Calculated properties

compound & space group & method & result \\
\hline
RbLiPuBr₅ & #15 & r2SCAN+U & mean atoms-in-molecules (AIM) charge on Rb 0.88 e; mean atoms-in-molecules (AIM) charge on Li 0.90 e; mean atoms-in-molecules (AIM) charge on Pu 1.96 e; mean atoms-in-molecules (AIM) charge on Br -0.75 e \\
RbLaGeSe4 & P21 & r2SCAN+rVV10 & mean atoms-in-molecules (AIM) charge on Rb 0.83 e; mean atoms-in-molecules (AIM) charge on La 1.87 e; mean atoms-in-molecules (AIM) charge on Ge 1.00 e; mean atoms-in-molecules (AIM) charge on Se -0.93 e \\
MgAu₃ & #63 & r2SCAN & mean atoms-in-molecules (AIM) charge on Mg 1.65 e; mean atoms-in-molecules (AIM) charge on Au -0.55 e \\
KPu(PO₄)₂ & #12 & r2SCAN+U & mean atoms-in-molecules (AIM) charge on K 0.92 e; mean atoms-in-molecules (AIM) charge on Pu 2.80 e; mean atoms-in-molecules (AIM) charge on P 3.86 e; mean atoms-in-molecules (AIM) charge on O -1.43 e \\
Hf₃Co₆Si₂ & #229 & r2SCAN & mean atoms-in-molecules (AIM) charge on Hf 1.38 e; mean atoms-in-molecules (AIM) charge on Co -0.56 e; mean atoms-in-molecules (AIM) charge on Si -0.40 e \\
RhPd₂Cu & #123 & r2SCAN & mean atoms-in-molecules (AIM) charge on Rh 0.09 e; mean atoms-in-molecules (AIM) charge on Pd -0.16 e; mean atoms-in-molecules (AIM) charge on Cu 0.23 e \\
Na₂Ra₄W₂O₁₁ & #38 & r2SCAN & mean atoms-in-molecules (AIM) charge on Na 0.88 e; mean atoms-in-molecules (AIM) charge on Ra 1.64 e; mean atoms-in-molecules (AIM) charge on W 3.02 e; mean atoms-in-molecules (AIM) charge on O -1.30 e \\
Sr₃ZnSi₂ & #14 & r2SCAN & mean atoms-in-molecules (AIM) charge on Sr 1.37 e; mean atoms-in-molecules (AIM) charge on Zn -0.59 e; mean atoms-in-molecules (AIM) charge on Si -1.76 e \\
BaCuCo2F8 & P-1 & r2SCAN+U & mean atoms-in-molecules (AIM) charge on Ba 1.75 e; mean atoms-in-molecules (AIM) charge on Cu 1.43 e; mean atoms-in-molecules (AIM) charge on Co 1.52 e; mean atoms-in-molecules (AIM) charge on F -0.78 e \\
C3H4CdIN3S & P21/c & r2SCAN+rVV10 & mean atoms-in-molecules (AIM) charge on Cd 1.03 e; mean atoms-in-molecules (AIM) charge on C 0.74 e; mean atoms-in-molecules (AIM) charge on N -1.00 e; mean atoms-in-molecules (AIM) charge on H 0.10 e; mean atoms-in-molecules (AIM) charge on S -0.16 e; mean atoms-in-molecules (AIM) charge on I -0.51 e \\
ordered Ba₀.₅Ca₀.₅Ag & #123 & r2SCAN & mean atoms-in-molecules (AIM) charge on Ba 1.09 e; mean atoms-in-molecules (AIM) charge on Ca 1.35 e; mean atoms-in-molecules (AIM) charge on Ag -1.22 e \\
TlMnIBr₂ & #11 & r2SCAN+U+rVV10 & mean atoms-in-molecules (AIM) charge on Tl 0.68 e; mean atoms-in-molecules (AIM) charge on Mn 1.29 e; mean atoms-in-molecules (AIM) charge on I -0.59 e; mean atoms-in-molecules (AIM) charge on Br -0.69 e \\
WNi₂Ru & #123 & r2SCAN & mean atoms-in-molecules (AIM) charge on W 0.85 e; mean atoms-in-molecules (AIM) charge on Ni -0.20 e; mean atoms-in-molecules (AIM) charge on Ru -0.45 e \\
AcMo(PO₄)₂ & #147 & r2SCAN+U & mean atoms-in-molecules (AIM) charge on Ac 2.42 e; mean atoms-in-molecules (AIM) charge on Mo 2.12 e; mean atoms-in-molecules (AIM) charge on P 3.88 e; mean atoms-in-molecules (AIM) charge on O -1.54 e \\
ZnFeP₂O₇ & #2 & r2SCAN+U & mean atoms-in-molecules (AIM) charge on Zn 1.47 e; mean atoms-in-molecules (AIM) charge on Fe 1.54 e; mean atoms-in-molecules (AIM) charge on P 3.90 e; mean atoms-in-molecules (AIM) charge on O -1.54 e \\
ScMnB4 & Pbam & r2SCAN & mean atoms-in-molecules (AIM) charge on Sc 1.68 e; mean atoms-in-molecules (AIM) charge on Mn 0.69 e; mean atoms-in-molecules (AIM) charge on B -0.59 e \\